{"formula": "amorphous InGaZnO4 of low density (5.53 g/cm³)", "case": "Ga atom (bonded to 4 O; 3.73 Å from the defect) at an O vacancy holding one H (charge +1; as H on metal; the missing O was bonded to 1 Ga and 2 Zn; nearest metals Ga at 1.7 Å, Zn at 2.0 Å, Ga at 3.0 Å, Zn at 3.1 Å and Ga at 3.7 Å)", "xc": "r2SCAN meta-GGA", "remark": "such values missed their lab check; a learned potential made the glass", "⁷¹Ga quadrupole coupling constant (C_Q) [MHz]": -17.1, "electric field gradient asymmetry parameter": 0.33}